{"formula": "bare (111)-oriented platinum surface", "case": "surface Pt atom (bonded to 9 Pt, and to N of the adsorbate; 0.2 Å above the adsorbate-free surface's top heavy atom) beside reacted NF3 (split into FN (on Pt) and 2 × F (on Pt)), θ = 0.94 nm⁻²", "xc": "PBEsol ΔSCF on r2SCAN+rVV10 geometries", "remark": "its lab check passed, but had no case like this; other products may be lower", "Pt 4f7/2 core-level binding energy relative to EF (calibrated against one experimental peak) [eV]": 72.40, "ΔBE(Pt 4f7/2) vs. the substrate peak [eV]": 1.33}